Computed values

cubic double perovskite strontium aluminum niobate by GW (G₀W₀@PBEsol) => calculated VBM–CBM gap 4.91 eV